Calculated properties

LAK on r2SCAN geometries run on amorphous ternary oxide containing indium and zinc in a mole ratio of 1 to 3, H atom (neighbours Zn at 1.67 Å (which has 3 O), Zn at 1.71 Å (4 O); nearest O at 2.45 and 2.56 Å) at interstitial H (charge -1; as H on metal; nearest metals Zn at 1.7 Å, Zn at 1.7 Å, Zn at 2.5 Å, Zn at 2.7 Å and Zn at 2.8 Å) (remark: such values missed their lab check, which had only other elements; a learned potential made the glass; usually not the lowest form at this charge) finished: quadrupole coupling C_Q of ²H = 0.056 MHz, field-gradient asymmetry η = 0.45